{"compound": "amorphous HfO2 with 6.7 OH per nm², then modified (added HF: 6.7 per nm²)", "system": "recoil ejection of H2O from the surface, 1.19 nm² cell at 0 K, H₂O (no covalent bonds to the surface, H highest) kicked as a whole along the outward normal", "method": "r2SCAN", "remark": "not checked against measurements; a learned potential made the glass", "unrelaxed removal energy of neutral H₂O (all atoms fixed) [eV]": 1.06}